Simulation summary

Q: What does r²SCAN give for IrNiAg<sub>2</sub>Al<sub>6</sub> (Amm2, orthorhombic)?
A: The DOS near E<sub>F</sub> (about ±0.2 eV) is 0.225 states/eV per atom.

Task: estimate the OFR2 result for CoAu<sub>2</sub>SnIn (P3m1, trigonal).
Answer: DOS near E<sub>F</sub> (about ±0.2 eV) 0.643 states/eV per atom, electron spin polarization in an energy window around E<sub>F</sub> -54.09 % and largest local magnetic moment (spin contribution) 1.157 μB

Q: What does rMS-RPBEl give for Zr<sub>2</sub>IrRu<sub>3</sub> (R-3m, rhombohedral) ((0001) in-plane biaxial strain of +1.5%) (remark: doubtful: the average over energy may be far from the value at the Fermi level itself, and can even change the other way)?
A: The DOS near E<sub>F</sub> (about ±0.2 eV) is 1.167 states/eV per atom.

Q: What does LDA give for D022 NbPd<sub>3</sub> ((001) biaxial strain, ε<sub>∥</sub> = +2.4%, ε<sub>⊥</sub> = 0)?
A: The DOS near E<sub>F</sub> (about ±0.2 eV) is 0.490 states/eV per atom, the avg. Fermi velocity v<sub>F</sub> is 4.417 10⁵ m/s, the ΔE vs. the undeformed cell is 26.06 meV atom⁻¹ and the average in-plane normal stress (+ tensile, − compressive) is 11.44 GPa.

Task: estimate the LAK result for WPd7 (I4/mmm).
Answer: DOS near E<sub>F</sub> (about ±0.2 eV) 0.729 states/eV per atom

Q: What does GGA-PBEsol give for Pt<sub>4</sub>Mn<sub>3</sub>Fe (I4/mmm, tetragonal) (remark: not the ground state)?
A: The DOS near E<sub>F</sub> (about ±0.2 eV) is 1.001 states/eV per atom, the electron spin polarization in an energy window around E<sub>F</sub> is -11.59 %, the G<sub>VRH</sub> is 72.92 GPa, the E<sub>VRH</sub> is 191.4 GPa, the elastic tensor component C<sub>11</sub> is 267.1 GPa and the elastic tensor component C<sub>12</sub> is 59.05 GPa.

Q: What does HISS give for Hf<sub>5</sub>C<sub>4</sub>N (Immm, orthorhombic)?
A: The DOS near E<sub>F</sub> (about ±0.2 eV) is 0.103 states/eV per atom.

Task: estimate the SCAN result for Ni<sub>3</sub>AgCuGa<sub>3</sub> (Pmm2, orthorhombic) (at a pressure of 12 GPa).
Answer: DOS near E<sub>F</sub> (about ±0.2 eV) 0.440 states/eV per atom